DFT results

According to r2SCAN meta-GGA, a Ga atom (bonded to 4 O at 1.81 to 1.85 Å) (the lower in coupling of 2 such) in a-InGaZnO₄ at a low density of 5.24 g/cm³ (defect-free, quenched sample 8) (remark: such values missed their lab check; a learned potential made the glass) has a ⁷¹Ga QCC (C_Q) of -7.5 MHz and an asymmetry parameter η of the electric field gradient tensor of 0.80.